1. one Ar atom on free-standing graphene with a divacancy whose 4 rim atoms each carry one H: r²SCAN+rVV10 (remark: r2SCAN+rVV10 missed its lab check on the few such cases measured) energy at the top of the permeation barrier, measured from the gas-phase level 6.30 eV, energy of the physisorbed state relative to the separated adsorbate and surface -0.126 eV, permeation barrier from the physisorbed state 6.43 eV
2. CoSi in P213, interstitial I, I takes a site of Si and pushes that atom out, under 1 bar each of HI and H2, if no compound forms: r2SCAN (remark: not checked against measurements; the small cell strains the interstitial, raising its energy) log10 of the iodine solubility (atoms per host atom) at 100 °C -173.0, log10 of the iodine solubility (atoms per host atom) at 400 °C -98.3, log10 of the iodine solubility (atoms per host atom) at 800 °C -63.6
3. near-interface Si dangling bond (N3 backbonds) + SH, Si$_3$N$_4$ on polar GaN, 1.0 Å inside the a-Si$_3$N$_4$ layer, measured from interface 2 with the N-face (000$\bar{1}$) of GaN: HSE06 (remark: one site in one model; the passivant also bonds to other atoms; the passivant doesn't stay bonded at the defect; the defect moves or rebonds away from this site) net spin moment of the cell at charge +3 1 μ_B, maximum Hirshfeld spin moment on a single atom (S), charge state +3 0.52 μ_B
4. polar orthorhombic Hf$_{0.5}$Zr$_{0.5}$O$_2$ (space group Pca2_1) with 6.25% of the cations replaced by La and 6.25% by P, zero stress, single Hf$_{14}$Zr$_{14}$La$_2$P$_2$O$_{64}$ SQS, homogeneous polarization switching via the tetragonal phase: r²SCAN+rVV10 (remark: not checked against measurements; the polar phase is strongly distorted; a more distorted form of the stress-free polar phase is lower) reaction energy of polarization switching, E$_{final}$ − E$_{initial}$, without dopant rearrangement -10.0 meV per formula unit, spontaneous polarization P$_s$ (half the switched charge along c) 33.5 μC cm⁻²
5. C-type scandium oxide, Al-F pair (Al$_{\mathrm{Sc}}$–F$_{\mathrm{O}}$), charge state +1, at the Sc site with 6 O neighbors at 2.12 Å: r2SCAN (remark: such values missed their lab check) mean initial-state O 1s binding energy shift of 2 atoms at 2.0 Å from the defect centre, relative to the pristine crystal 0.21 eV, mean initial-state O 1s binding energy shift of 2 atoms at 2.3 Å from the defect centre, relative to the pristine crystal 0.13 eV, ΔE$_B$(O 1s) w.r.t. perfect bulk (initial-state approx., 1 atom, 3.0 Å from defect center) 0.21 eV, ΔE$_B$(O 1s) w.r.t. perfect bulk (initial-state approx., 1 atom, 3.2 Å from defect center) 0.30 eV, ΔE$_B$(O 1s) w.r.t. perfect bulk (initial-state approx., 1 atom, 3.3 Å from defect center) 0.32 eV, mean initial-state O 1s binding energy shift of 2 atoms at 3.5 Å from the defect centre, relative to the pristine crystal 0.29 eV
6. cubic diamond (carbon), Ge-C pair (Ge$_{\mathrm{C}}$–C$_{\mathrm{i}}$), charge -2, atom: Ge with 5 C at 1.80 to 2.05 Å, part of the defect: r²SCAN ΔSCF (remark: such values missed their lab check; one k-point can split like atoms by about 0.3 eV) ΔE$_B$(Ge 2p) relative to Ge_C (q = 0) -2.64 eV, initial-state component of the Ge 2p XPS chemical shift, referenced to germanium substituting for carbon in the 0 charge state -2.61 eV, final-state screening term in ΔE$_B$(Ge 2p) relative to Ge_C(q = 0) -0.03 eV
7. cubic yttrium oxide, vacancy-mediated Zn diffusion on the Y sublattice, path: the lowest for long-range travel, charge -4: PBEsol (remark: the pair may not be bound; a rival form or path lies close; not checked against measurements) lowest principal component of the activation elastic dipole tensor, transition state minus the orientation average of the ground state (positive if the crystal expands) -13.5 eV, intermediate principal value of the saddle-point elastic dipole tensor relative to the orientation-averaged ground state (positive = expansive) -9.3 eV, maximum eigenvalue of the elastic dipole difference P$_{saddle}$ − ⟨P$_{gs}$⟩, with ⟨ ⟩ the average over orientations (positive = expansive) 2.5 eV
8. wurtzite GaN in P63mc, Fe on Ga's site next to interstitial H, in its lowest form at each charge: HSE06 (remark: not checked against measurements) ΔE^f (q = +1, E$_F$ = E$_v$, hydrostatic, ΔV/V$_0$ = -1.5%) 134 meV, ΔE^f (q = +1, E$_F$ = E$_v$, hydrostatic, ΔV/V$_0$ = +1.5%) -132 meV, strain-induced shift in formation energy under -2% in-plane biaxial strain on (001), q = +1, E$_F$ = E$_{VBM}$ 350 meV, strain-induced shift in formation energy under +2% in-plane biaxial strain on (001), q = +1, E$_F$ = E$_{VBM}$ -181 meV, formation energy at -1% strain under [100] uniaxial stress relative to the unstrained crystal, charge state +1, energetically most favourable orientation, Fermi level at the valence band maximum 93 meV, formation energy at +1% strain under [100] uniaxial stress relative to the unstrained crystal, charge state +1, energetically most favourable orientation, Fermi level at the valence band maximum -21 meV
9. amorphous indium gallium zinc oxide with an atomic ratio of In:Ga:Zn = 3:2:1, O atom (bonded to 1 Ga and 3 Zn at 1.88 to 2.05 Å), pristine structure from quench run 8: LAK on r²SCAN geometries (remark: such values missed their lab check; a learned potential made the glass) ¹⁷O quadrupolar coupling constant C_Q -2.11 MHz
10. Ir(111) (clean surface), N atom (in C8H20N2Si; bonded to H, C and Si) of reacted SiH2(NHtBu)2 (split into C8H20N2Si (on Ir) and 2 × H (on Ir)), θ = 0.63 nm⁻²: RPBE ΔSCF on r²SCAN+rVV10 geometries (remark: its lab check passed, but had no case like this; other products may be lower) E$_B$(N 1s) (E$_F$ = 0, calibrated to one experimental line) 397.73 eV
11. the reaction Pt(CH3)3(Cp)* → Pt(CH3)3* + (Cp)* on Si-terminated PtSi(011) (axes b < a < c) precovered with 5.7 I per nm², 1.58 nm² cell: RPBE//rev-vdW-DF2 (remark: the surface itself rearranges; the layer rearranges into a higher form than its reference, and a lower one may exist) saddle-point energy with respect to the gaseous reactant 2.50 eV
12. clean (110) face of TiO$_2$ in the rutile structure, C atom (in CH3O; bonded to 3 H and O) of the adsorbed product of the step MeOH → OMe* + H* (MeOH dissociates at a bond to H), θ = 0.87 nm⁻²: PBEsol ΔSCF on r²SCAN+rVV10 geometries (remark: the product may have lower forms) C 1s core-level binding energy (CLBE, from the surface's pre-adsorption vacuum level, aligned to one measured peak) 291.84 eV
13. Ge(110):H, one H on each top Ge atom, after substituting Br for 2.2 H per nm², removal of one surface atom as GeBr(g), 1.36 nm² surface cell: RPBE//r²SCAN+rVV10 (remark: not checked against measurements; an upper bound) removal energy at the easiest site found, with any ligands taken from the surface 3.05 eV
14. additional Ar atom in a-Ta$_4$N$_5$, not ZPE-corrected, mean across cells: r2SCAN (remark: not checked against measurements; a cell of the glass isn't fully settled; the settled glass's own saddles weren't calculated, which makes the barrier unsure; leaves out a cell with no converged saddle; for H in metallic glasses such barriers are mostly above the measured ones; a learned potential made the glass) permeation activation energy per atom relative to Ar gas 7.95 eV
15. S-decorated V_O near the interface between the (100) face of orthorhombic Hf$_{0.5}$Zr$_{0.5}$O$_2$ and amorphous SiO$_2$, orthorhombic Hf$_{0.5}$Zr$_{0.5}$O$_2$ side, distance to interface 1 = 0.3 Å: HSE06 (remark: one site in one model) net spin moment of the cell at charge +2 0.00 μ_B, S–O bond length, the shortest bond of the S atom, in charge state +2 1.715 Å, net atomic charge on the S atom from IAO population analysis, charge state +2 0.06 e
16. alpha-alumina in R$\bar{3}$c, rhombohedral, substitutional Nb on the Al site (Nb$_{\mathrm{Al}}$), charge +1, spin 1/2, about C1 symmetry, nucleus: Al with 6 O at 1.84 to 1.98 Å, 3.29 Å from the atom with the most spin: DD-PBE0 on HSE06 geometries (remark: the isotropic part lacks core polarization) isotropic component of the aluminum-27 hyperfine interaction 19.1 MHz, b(²⁷Al) = (A$_∥$ − A$_{iso}$)/2 1.33 MHz